DFT-r2SCAN run on H at a (10-12)[1-210] STGB in hcp Ru, interstitially segregated, 2.92 solute atoms per square nanometre finished: nearest-neighbor H-Ru distance (shortest) = 1.91 Å, Bader charge qB of the H impurity = -0.23 e, Δδn (normal expansion, relative to clean GB) = 0.04 Å